Crystal, Space group, Case, Functional, Remark, Result
B1 MgO, -, "Zn in an interstitial position (Zn_i), defect charge of +2", GGA-PBEsol, -, on-site force constant of Zn (in any direction) 22.2 eV/Å²
the aqueous oxidation of the Si-Sn bond of Si(OH)3-SnH3 (a cluster model of SiGeSn) by H2O2, -, "3 further explicit waters, etchant at 1 mol/L, an alternative to the lowest path found, multistep oxidation", PBE0-D3(BJ)/SMD//B3LYP-D4, this method missed its lab check, Gibbs energy barrier at 25 °C (largest rise from the reactants or any minimum reached first) 77.8 kJ/mol
LaF3(0001) facet, -, "reaction La* + F* + H2O(g) → La(OH)* + HF(g) at a top La atom (originally bonded to 9 F), surface unit cell of 1.33 nm²", RPBE//r²SCAN+rVV10, not checked against measurements, reaction energy of the ligand's uptake 0.68 eV
H2S adsorbed on a bare amorphous Al2O3 slab, -, "coverage 0.90 per nm², reacted: split into SH (on Al) and H (on O), 1 S-H bond opened", RPBE-D3//r²SCAN+rVV10, "not checked against measurements; one small patch, and a learned potential made the glass; other products may be lower", reactive adsorption energy from the gas (negative if exothermic) -1.60 eV
clean a-HfO2 slab, -, surface Hf atom (bonded to 7 O; 2.2 Å below the surface's top heavy atom; one of 2 alike), r²SCAN ΔSCF on r²SCAN+rVV10 geometries, "its lab check passed, but had no case like this; one small patch, and a learned potential made the glass; its calibration, in a metal, may not carry over; less sure for a transition metal in a compound", "core-level Hf 4f7/2 binding energy (from the vacuum level, calibrated to one measured line) 22.02 eV"
amorphous In-Zn oxide (In:Zn = 1:5), -, "Zn atom (bonded to 4 O; 3.22 Å from the defect) at an O vacancy (charge +2; the missing O was bonded to 4 Zn; nearest metals Zn at 1.9 Å, Zn at 2.0 Å, Zn at 2.1 Å, Zn at 2.5 Å and Zn at 2.9 Å)", LAK on r²SCAN geometries, such values missed their lab check; a learned potential made the glass, quadrupole coupling C_Q of ⁶⁷Zn -16.7 MHz
H2S adsorbed on amorphous Si3N4 with 4.3 NH2 and 4.3 NH per nm², -, "coverage 0.86 × 10¹⁴ cm⁻², molecular state", CCSD(T)-corrected RPA+rSE//r²SCAN+rVV10, "not checked against measurements; one small patch, and a learned potential made the glass; the surface is metastable, as it has a lower form", adsorption energy (negative if bound) -0.41 eV
wurtzite GaN, P63mc, "Sb on Ga's site, charge +1, spin 1/2, about C3v symmetry, nucleus: Ga with 4 N at 1.93 to 1.97 Å, 5.16 Å from the atom with the most spin, mean of 3 alike", HSE, the isotropic part lacks core polarization, isotropic ⁶⁹Ga hyperfine coupling a 1.87 MHz; axial ⁶⁹Ga hyperfine coupling b (A∥ = a + 2b) 2.34 MHz
an N dangling bond (backed by three Ga) near the interface of Al2SiO5 on GaN(0001), -, "1.2 Å into the GaN from interface 2, the N face, (000-1), of GaN against Al2SiO5", HSE, one site in one model; this method failed its lab check on Si and SiC, vertical level above valence band of GaN (charge 0 to -1) 2.47 eV; relaxation energy after the vertical transition (charge 0 to -1) 0.82 eV; vertical level above valence band of GaN (charge -1 to 0) 0.88 eV; relaxation energy after the vertical transition (charge -1 to 0) 0.77 eV; mass-weighted displacement ΔQ between the charge states (0/-1) 2.2 amu^½ Å
TaSi2, "P6_222, no. 180", "vacancy-mediated migration of Au, Si sublattice, paired with V_Si, rich limits at the elemental references or the onset of spontaneous vacancy formation, other compounds not considered", optB86b-vdW on r²SCAN geometries, the same calculation in r2SCAN missed its lab check; diffusion in real samples may be far faster, activation energy of diffusion with equilibrium vacancies (Ta-rich) 2.10 eV; activation energy of diffusion with equilibrium vacancies (Si-rich) 2.78 eV
clean (111) surface of Cu, -, "reaction RuCp2 → Ru(C5H5)* + C5H5* (dissociative adsorption), surface cell area 0.88 nm²", r²SCAN+rVV10, this method missed its lab check on barriers; a higher saddle may lie on the way; the saddle covers only a later part of the step; the saddle covers only part of the step, activation barrier (from the adsorbed state) 1.24 eV; transition-state energy (relative to the separated reactants) 0.43 eV; reverse barrier (from an intermediate) 1.09 eV; overall barrier (largest rise from any state to a later one) 1.24 eV
"w-Al0.67Sc0.33N:(Be,O) with Be substituting 2.08% of cations and O substituting 2.08% of anions", -, "fully relaxed, one Al31Sc16BeN47O SQS, uniform switching through the layered hexagonal (P6_3/mmc) structure", HSE06 on r²SCAN+rVV10 geometries, -, calculated band gap (at the transition state) 2.86 eV
Zr2Ga, I4/mcm, r2SCAN structure, LAK + Boltzmann transport with a constant mean free path, not checked against measurements, "transverse orbital magnetoresistance Δρ/ρ (averaged over three axes, with field times mean free path at 100 T nm) 3.1 %; transverse orbital magnetoresistance Δρ/ρ (averaged over three axes, with field times mean free path at 1000 T nm) 56 %; longitudinal orbital magnetoresistance Δρ/ρ (averaged over three axes, with field times mean free path at 100 T nm) 1.4 %; longitudinal orbital magnetoresistance Δρ/ρ (averaged over three axes, with field times mean free path at 1000 T nm) 22 %"
bare tungsten(110), -, "tetrakis(dimethylamido)zirconium adsorbed on a full inhibitor layer of (dimethylamino)trimethylsilane (bound by SiMe3(NMe2) → SiC5H14N* + ½ H2; 2.0 per nm²), 1.48 nm² supercell, gas pressure 10 Pa", transition-state theory on optB88-vdW//r²SCAN+rVV10, not checked against measurements; with estimated vibrations, "log10 of the equilibrium fractional coverage by the intact molecule, ignoring reactions (250 °C) -7.2"
gas-phase adduct of ScCl3 with SiH2Cl2 preceding the silylation step that forms Sc(SiHCl2)Cl2 and HCl, -, spin-zero state, ωB97M-V//ωB97X-D3(BJ), not checked against measurements, enthalpy at 298 K relative to the separated reactants -66.2 kJ/mol
gas-phase negative ion formation via e⁻ + GeOCl2 → GeCl2⁻ + O, -, -, CCSD(T)//ωB97X-D3(BJ), not checked against measurements, thermochemical threshold energy at 0 K 1.99 eV
ionization equilibrium [SeO3(OH)]⁻ ⇌ H⁺ + [SeO4]²⁻ in water, -, -, PBE0-D3(BJ)/SMD//B3LYP-D4 with 12 explicit outer waters, the same calculation in ωB97M-V/SMD missed its lab check; the method's mean absolute error on like measurements is 2.2 log units, pKa at 25 °C 2.4
diamond cubic Si, -, "complex formed by substitutional Au and F in an interstitial position (Au_Si–F_i), charge -1, spin 1/2, about Cs symmetry, nucleus: Si with 4 Si at 2.35 to 2.36 Å, 3.79 Å from the atom with the most spin", r²SCAN on HSE06 geometries, sensitive to the k-mesh; the isotropic part lacks core polarization, isotropic ²⁹Si hyperfine coupling a -27.1 MHz; axial ²⁹Si hyperfine coupling b (A∥ = a + 2b) -3.86 MHz
HCl on clean Ru(0001), -, "coverage 0.99 per nm², reacted: split into Cl (on Ru) and H (on Ru), 1 Cl-H bond opened", RPBE, the same calculation in r2SCAN+rVV10 missed its lab check; other products may be lower, reactive adsorption energy from the gas (negative if exothermic) -1.74 eV
"disordered RuO2 layer on Ru(0001), with 3.8 OH per nm² (a model of ruthenium's native oxide)", -, "reaction O-H* + Hf(NMe2)4 → O-Hf(NMe2)3* + HNMe2 (Hf(NMe2)4 = tetrakis(dimethylamido)hafnium), 1.57 nm² cell, gas at 10 Pa", transition-state theory on r²SCAN+rVV10, this method missed its lab check on sticking probabilities; one patch of a glass that a learned potential made, log10 of the reverse rate constant in s⁻¹ (250 °C) 10.3; log10 of the reaction probability per collision (250 °C) 0.0
breakdown of CH3CH(C)NC(CH3)NCH(CH)CH3 already adsorbed on cobalt (0001) into CH3CH(C)NC(CH3)N* and CH3CHCH*, -, -, rev-vdW-DF2, not checked against measurements, reaction energy (each species adsorbed separately) -0.44 eV
the gas-phase reaction HfCl4 + cyclo[CH2SiH2CH2SiH2] → Hf(CH2SiH2CH2SiH2Cl)Cl3, -, second reactant: a molecular model of a carbosilane ring of two Si; surface modeled: a low-k organosilicate, r²SCAN-D4//ωB97X-D3(BJ), "not checked against measurements; another of the model's groups binds in the highest saddle, which may lie too low", "activation enthalpy at 298 K (from separated reactants, singlet path) 95.4 kJ/mol"
sixth transition state in the aqueous cleavage of the Si-N bond of Si(NH2)2(OH)-N(SiH3)2 (a cluster model of silicon nitride) by HF, -, "3 further explicit waters, etchant at 1 mol/L, associative path; at this point: Si-N breaks", B3LYP-D4/C-PCM, -, Si-N distance (bond to the leaving group) 2.533 Å; magnitude of the imaginary frequency 92 cm-1
bimolecular surface step from Al(CH3CH(CH2)CH3)3* + TiBr4* to Al(CH3CH(CH2)CH3)3Br* + TiBr3* on Al3Ti(110) terminated by Al atoms, -, -, rev-vdW-DF2, the program warned about an electronic state, Ti-Br distance in the transition state (breaking bond) 3.34 Å; Al-Br distance in the transition state (forming bond) 2.87 Å; magnitude of the transition state's imaginary frequency (rigid slab) 41 cm-1; net Bader charge on the adsorbate in the transition state -1.78 e; zero-point correction to the forward barrier -0.01 eV